Calculated properties

DFT-LDA predicts that ZnMg3Se4 (P3m1) has a ΔH_f of -1.1 eV atom⁻¹. DFT (PBE) gives CdZnSeTe (R3m) (-1.6% biaxial strain in the (0001) plane) a computed band gap of 0.6 eV. SevenNet-l3i5 (machine-learned potential) predicts that Sc2YN3 (P-3m1) has a cell volume per atom of 13 A^3/atom. DFT (PBEsol) predicts that HfMoN (Pmn21) (on the lattice of HfTiN) has an electronic density of states at the Fermi level N(E_F) of 0.541 states/eV per atom. DFT (PBE) predicts that WVGe2Si2 (P4mm) (remark: doubtful: it includes the strain energy of another functional's geometry) has a ΔH_f of -0.1 eV atom⁻¹. r²SCAN+D4 gives ε-InSe (P-6m2) a cell volume per atom of 30 A^3/atom. DFT (PBE) predicts that Pt2Fe9Ge (Cmmm) has a unit-cell parameter a of 5.216 Å, a unit-cell parameter b of 15.73 Å, a c-axis length of 3.702 Å, a crystal density of 10.55 g/cm³, a mean NN distance of 2.576 Å and a minimum distance from Pt to its nearest neighbors of 2.608 Å. MACE-MPA-0 (machine-learned potential) gives Al4CuIr (P4/mmm) an elastic stiffness c44 of 50.65 GPa, an isotropic Poisson ratio (VRH) of 0.300, a polycrystalline P-wave velocity of 5.639 km s⁻¹, a transverse sound velocity v_t of the polycrystalline aggregate of 3.014 km s⁻¹ and an elastic Debye temperature θ_D of 391.8 K. DFT (PBE) predicts that spinel Cr2ZnS4 (no spin) has an E − E(FM start) of 1177 meV per Cr atom. DFT (PBEsol) predicts that SnGeSeTe (R3m) (+1.5% biaxial strain in the (0001) plane) has a cell volume per atom of 27 A^3/atom. r²SCAN+rVV10 predicts that Mo2STe3 (Imm2) (-0.5% biaxial strain in the (010) plane) has a cell volume per atom of 24 A^3/atom. DFT (PBE) predicts that Zn2Cd4Se3Te3 (Cm) (-2.4% uniaxial strain along [010]) has a cell volume per atom of 30 A^3/atom. r2SCAN meta-GGA gives V2Hf2Si3Ge (Pm) (+0.8% biaxial strain in the (001) plane) a density of electronic states g(E) within roughly 0.2 eV on either side of the Fermi level of 0.511 states/eV per atom, an E_strained − E_unstrained of 1.636 meV per atom and a ⟨σ_∥⟩ (tension positive) of 2.088 GPa. DFT (PBE) predicts that MoTaN (P3m1) has a density of electronic states g(E) within roughly 0.2 eV on either side of the Fermi level of 0.644 states/eV per atom, an average electron speed at the Fermi level of 5.359 10⁵ m/s, a ħω_p (directional average) of 6.505 eV, a ħω_p,ab of 6.224 eV, an intraband plasma energy for polarisation parallel to the c axis of 7.032 eV and a direction-averaged ρλ of 6.853 10⁻¹⁶ Ω m². As measured, unstrained NiSi (Pnma) has a band gap of 0 eV (metallic, no gap). DFT (PBE) gives B31 NiSi (+1.6% biaxial strain in the (001) plane, other dimensions held) a computed band gap of 0.0 eV. DFT-LDA gives defect chalcopyrite Al2CdTe4 a cell volume per atom of 31 A^3/atom.